SiPN3 (P21); r²SCAN; energy separation to the next conduction band at the CBM: 0.00 eV; minimum splitting between the top two valence bands near the VBM: 0.10 eV; m<sub>h</sub>* along the lightest direction: 1.00 m0; largest principal effective mass of holes: 5.13 m0; energy separation between the VBM and the opposite-spin valence band edge: 0.00 eV; VB1–VB2 splitting at the VBM: 0.48 eV
Lu<sub>2</sub>GeI<sub>2</sub> (R-3m, rhombohedral); r²SCAN; energy separation to the next conduction band at the CBM: 2.60 eV; minimum splitting between the top two valence bands near the VBM: 0.00 eV; m<sub>h</sub>* along the lightest direction: 0.56 m0; largest principal effective mass of holes: 27.79 m0; energy separation between the VBM and the opposite-spin valence band edge: 0.00 eV; VB1–VB2 splitting at the VBM: 0.00 eV
MgIn2Se2S2 (R-3m); r²SCAN+rVV10; energy separation to the next conduction band at the CBM: 1.16 eV; minimum splitting between the top two valence bands near the VBM: 0.00 eV; m<sub>h</sub>* along the lightest direction: 1.88 m0; largest principal effective mass of holes: 25.94 m0; energy separation between the VBM and the opposite-spin valence band edge: 0.00 eV; VB1–VB2 splitting at the VBM: 0.21 eV
Li<sub>2</sub>TeCl<sub>6</sub> (P-31m, trigonal); r²SCAN+rVV10; energy separation to the next conduction band at the CBM: 0.27 eV; minimum splitting between the top two valence bands near the VBM: 1.09 eV; m<sub>h</sub>* along the lightest direction: 1.17 m0; largest principal effective mass of holes: 2.35 m0; energy separation between the VBM and the opposite-spin valence band edge: 0.00 eV; VB1–VB2 splitting at the VBM: 1.21 eV